Simulation summary

Compound  System  Theory  Remark  Result
Ba-substituted rocksalt CaO (1 Ba_Ca per 16-f.u. cell)  stress-free, space group Im-3m  r²SCAN+rVV10  not checked against measurements  CN_eff(Ba) 6; maximum barium offset with respect to its site in the ideal structure 0.00 Å; maximum oxygen offset with respect to its site in the ideal structure 0.14 Å
perovskite BaTiO3 with 2 Bi for Ba and 2 Sc for Ti in 8 formula units  one quasi-random cell, stress-free, space group Cm  r²SCAN+rVV10  not checked against measurements  CN_eff(Ba) 11.6; maximum barium offset with respect to its site in the ideal structure 0.17 Å; average Ti bond length 1.921 Å; shortest Ti–ligand distance 1.781 Å; CN_eff(Ti) 4.8; maximum titanium offset with respect to its site in the ideal structure 0.27 Å
monoclinic ZrO2, space group P21/c, with Ba on 3.12% and Mo on 3.12% of cation sites  σ = 0, single SQS configuration, Zr30BaMoO64  r²SCAN+rVV10  -  CN_eff(Ba) 6.6; average bond length of Ba 2.485 Å; CN_eff(Zr) 6.7; average bond length of Zr 2.143 Å; CN_eff(Mo) 5.9; average bond length of Mo 1.960 Å
(Ba, W)-codoped t-ZrO2 (P42/nmc) with dopants on 3.12% and 3.12% of cation sites, respectively  σ = 0, single SQS configuration, Zr30BaWO64  r²SCAN+rVV10  -  CN_eff(Ba) 7.9; average bond length of Ba 2.529 Å; CN_eff(Zr) 6.4; average bond length of Zr 2.146 Å; CN_eff(W) 4.4; average bond length of W 1.841 Å
monoclinic Hf0.5Zr0.5O2, space group P21/c, with Ba on 6.25% and Nb on 12.5% of cation sites  σ = 0, single SQS configuration, Hf13Zr13Nb4Ba2O64  r²SCAN+rVV10  the monoclinic phase is strongly distorted  CN_eff(Ba) 7.2; average bond length of Ba 2.529 Å; CN_eff(O) 3.0; average bond length of O 2.110 Å
antipolar Pbca phase of Hf0.25Zr0.75O2 with Ba substituted on 6.25% of the cation sites and 3.12% of the O sites vacant for charge compensation  σ = 0, single SQS configuration, Zr23Hf7Ba2O62  r²SCAN+rVV10  -  CN_eff(Ba) 7.2; average bond length of Ba 2.636 Å; CN_eff(Zr) 6.5; average bond length of Zr 2.140 Å; CN_eff(Hf) 6.7; average bond length of Hf 2.130 Å
Ba-substituted polar orthorhombic Hf0.5Zr0.5O2 with Ba on 3.12% of cation sites and 1.56% of the O sites vacant to compensate it  Zr16Hf15BaO63 SQS supercell, one configuration, matched to the polar phase's (001) plane at -2% biaxial strain, own lowest-energy orientation  r²SCAN+rVV10  -  CN_eff(Ba) 6.8; average bond length of Ba 2.598 Å; CN_eff(Hf) 6.6; average bond length of Hf 2.128 Å; CN_eff(Zr) 6.6; average bond length of Zr 2.142 Å